Computed values

| crystal | system | method | remark | difference of the Se 3d binding energy from that of gaseous H2Se (the solid's counted from the valence band maximum of monolayer WSe2, and the gas's from the vacuum level) [eV] |
|---|---|---|---|---|
| amorphous HfO2 on monolayer WSe2 | mean line of the regular Se atoms inside the monolayer WSe2 in a stack | r²SCAN ΔSCF on HSE06+D3(BJ) geometries | one small model of the interface | -8.36 |